Cs5H3At2 in C2/m, no. 12 was studied in r²SCAN+rVV10, where its minimum cesium–hydrogen bond distance d_min equals 3.01 angstrom and its minimum cesium–astatine bond distance d_min equals 3.87 angstrom.